DFT results

amorphous InGaZnO4, O atom (bonded to 3 In; 3.59 Å from the defect) at an O vacancy holding one H (charge -1; as H on metal; the missing O was bonded to 2 Ga and 1 Zn; nearest metals Ga at 1.9 Å, Zn at 2.1 Å, Ga at 2.7 Å, Ga at 3.1 Å and Zn at 3.4 Å)
functional: DFT-r2SCAN
remark: not checked against measurements; a learned potential made the glass; it may ionize in a larger cell; metals trap two of the electrons, and in HSE06 such forms are almost never as stable as charge +1; without the cell's charged background, about 0.2 eV higher per unit of positive charge; with the core hole its sign may differ
initial-state O 1s core-level binding energy shift relative to the O average in the defect-free film: -0.80 eV
O 1s binding energy shift without final-state effects, relative to the same atom in the absence of the defect: 0.08 eV